Simulation summary

V_Ge near the interface of HfO2-capped SiO2 on Si0.75Ge0.25(001) strained to Si, 4.5 Å from interface 4 toward the Si0.75Ge0.25 bulk, bottom (001) Si0.75Ge0.25/SiO2 boundary, bonds to 1 Ge + 3 Si / HSE (remark: one site in one model; a nearby site is lower; a lower state of another sort isn't counted; not converged with the cell's size; this method missed its lab check) / vertical level above valence band of Si0.75Ge0.25 (charge 0 to -1): 0.61 eV / relaxation energy after the vertical transition (charge 0 to -1): 0.19 eV / vertical level above valence band of Si0.75Ge0.25 (charge -1 to 0): 0.23 eV / relaxation energy after the vertical transition (charge -1 to 0): 0.19 eV / mass-weighted displacement ΔQ between the charge states (0/-1): 2.6 amu^½ Å
germanium vacancy close to the interface between SiO2 and Si0.75Ge0.25(110) strained to the Si lattice constant, 8.7 Å deep in Si0.75Ge0.25 from interface 1, site coordinated by 2 Ge and 2 Si / HSE (remark: one site in one model; one charge is only metastable; this method missed its lab check) / vertical level above valence band of Si0.75Ge0.25 (charge -2 to -3): 1.38 eV / relaxation energy after the vertical transition (charge -2 to -3): 0.18 eV / vertical level above valence band of Si0.75Ge0.25 (charge -3 to -2): 1.05 eV / relaxation energy after the vertical transition (charge -3 to -2): 0.16 eV / mass-weighted displacement ΔQ between the charge states (-2/-3): 3.3 amu^½ Å